AlC2Hf4Te [P-6m2]
functional: v2-sregTM
mean density of states in a window of roughly ±0.2 eV centred on E_F: 0.200 states/eV per atom

Co2PdPt(100) slab [P4/nmm], film 4.0 angstroms in thickness
functional: GGA-PBEsol
mean density of states in a window of roughly ±0.2 eV centred on E_F: 1.259 states/eV per atom
spin polarization near the Fermi level: -67.39 %
largest local magnetic moment (spin contribution): 2.124 μB

SrAgCu2Sb2 [P-3m1], (10-10) surface, 15.2 Å film
functional: SOGGA
mean density of states in a window of roughly ±0.2 eV centred on E_F: 0.443 states/eV per atom

AgNi3Sn3(010) slab [Cm], film 6.1 angstroms in thickness
functional: WC
mean density of states in a window of roughly ±0.2 eV centred on E_F: 0.570 states/eV per atom

PdRuTi4(110) slab [P4/mmm], film 8.6 angstroms in thickness
functional: OFR2
mean density of states in a window of roughly ±0.2 eV centred on E_F: 1.074 states/eV per atom

PtY3Zn2 [P-3m1]
functional: MS-B86bl
mean density of states in a window of roughly ±0.2 eV centred on E_F: 0.584 states/eV per atom

Ag4Pd3(100) slab [Immm], film 7.0 angstroms in thickness
functional: LDA
mean density of states in a window of roughly ±0.2 eV centred on E_F: 0.510 states/eV per atom

B20 PtAl [P213], (001) surface, 4.9 Å film
functional: GGA-PBEsol
remark: doubtful
mean density of states in a window of roughly ±0.2 eV centred on E_F: 0.394 states/eV per atom

AuSn(100) slab [Pnma], film 13.0 angstroms in thickness
functional: r2SCAN+rVV10
remark: doubtful
mean density of states in a window of roughly ±0.2 eV centred on E_F: 0.342 states/eV per atom

ScPd [Cmcm], (110) surface, 9.4 Å film
functional: HSEsol
mean density of states in a window of roughly ±0.2 eV centred on E_F: 0.630 states/eV per atom

Pd5Cu4 [I4/mmm], (101) surface, 10.1 Å film
functional: WC
mean density of states in a window of roughly ±0.2 eV centred on E_F: 0.975 states/eV per atom

InTa3(110) slab [P4/mmm], film 7.2 angstroms in thickness
functional: SG4
mean density of states in a window of roughly ±0.2 eV centred on E_F: 0.950 states/eV per atom